Computed values

Formula, Case, Method, Remark, log10 of the forward rate constant in s⁻¹ at 200 °C, log10 of the forward rate constant in s⁻¹ at 300 °C, log10 of the forward rate constant in s⁻¹ at 400 °C, "log10 of the reactive sticking probability at 300 °C, assuming no blocking by the layer"
the reaction MoO2(acac)2* → MoO2(CH3C(O)CHC(CH2)O)(acac)* + H* on Mo(321) precovered with 7.8 H per nm², "1.67 nm² cell, acac: acetylacetonate", harmonic transition-state theory on optB88-vdW//rev-vdW-DF2, "the same calculation in rev-vdW-DF2 missed its lab check on clean surfaces' barriers; the barrier may be far too high, as the path may not begin at the reactant's lowest pose; may be too fast, as any rise to the separated fragments isn't counted; further bonds break past the saddle", 4.1, 5.7, 6.8, 0.0